Computed values

vdW-DF-C09 run on NiNbVO₆ (P1) finished: magnetic moment = 0.22 μB/atom